Simulation summary

According to PW91, a thin film exposing the (110) face of In (approx. thickness 13 Å, Ta instead of the outermost In) has a calculated energy band gap of 0.00 eV. At the PET-OMAD-S (machine-learned potential) level, a neutral vacancy on the Sb sublattice in a sheet of BiSbSe₂Te (20-site supercell, all Δμ = 0 relative to the elemental phases) shows an energy of formation of 2.32 eV.